Simulation summary

ordered Zr<sub>0.5</sub>Ti<sub>0.5</sub>I<sub>2</sub>, Nb-for-Zr substitution in a sheet, 1 in 6 by HISS (remark: doubtful) -> computed largest spacing between adjacent energy levels near the Fermi level 1.177 eV, computed HOMO-LUMO gap 1.177 eV
Heusler YAu2In (Fm-3m), (110) surface, 4.9 Å film by r²SCAN (remark: doubtful) -> average DOS within approximately ±0.2 eV of the Fermi level 0.648 states/eV per atom
PbZrO3 (Imma), Y substituting for Zr, 1 in 6 by r²SCAN -> lattice parameter along the a axis 5.889 Å, b-axis lattice constant 8.236 Å, c 5.913 Å, average distance from the dopant site to its 6 nearest neighbors 2.235 Å, relative change in volume per atom 1.325 %
ZnFePO<sub>5</sub> (P-1), As-for-P substitution, 1 in 4 by HSE06 -> computed HOMO-LUMO gap 3.414 eV, total magnetic moment per cell 0.000 Bohr magnetons, largest on-site spin moment 4.115 Bohr magnetons
Ti<sub>4</sub>Fe<sub>2</sub>As<sub>3</sub> (Amm2) by r²SCAN+rVV10 (remark: doubtful: it includes the strain energy of another functional's geometry) -> heat of formation -0.77 eV per atom
SnWS<sub>3</sub>Se (C2/m) by rev-vdW-DF2 -> atomic volume 21.7 Å³ per atom
W2TiSi2C5 (P3m1), Sb substituting for Si (site 2 of 2), 1 in 8 by r²SCAN -> average DOS within approximately ±0.4 eV of the Fermi level 0.359 states/eV per atom
Ir<sub>2</sub>CoNi (I4/mmm), Zn-for-Co substitution, 20% Zn by rev-vdW-DF2 -> average DOS within approximately ±0.4 eV of the Fermi level 1.469 states/eV per atom, spin polarization near E<sub>F</sub> -3.83 %, largest on-site spin moment 0.202 Bohr magnetons
Co<sub>4</sub>B<sub>6</sub>O<sub>13</sub> (I-43m), Bi-for-Co substitution, 1 in 8 by GGA-PBEsol (remark: not the ground state) -> substitution energy E<sub>sub</sub> -0.09 eV
VRh4Pt4 (I4/mmm), (110) surface, 11.5 Å film by HSE06 (remark: doubtful: it includes the strain energy of another functional's geometry) -> specific surface energy 2.11 J/m^2
Mg<sub>4</sub>Au<sub>5</sub>Cu (P4/mmm), Li-for-Mg substitution (8-fold site), 1 in 16 by r²SCAN+SOC -> average DOS within approximately ±0.4 eV of the Fermi level 0.265 states/eV per atom
Ba2LaAu (P4mm) by PET-MAD-S 1.6 (machine-learned potential) (remark: without LO-TO splitting) -> highest optical phonon frequency at Γ 94 cm^-1